When adsorbed NH₃ + adsorbed I → adsorbed NH₂ + adsorbed HI on Si-terminated NbSi₂(101̄2) is calculated with RPBE//rev-vdW-DF2, the activation barrier from reactants adsorbed at infinite separation is 1.44 eV.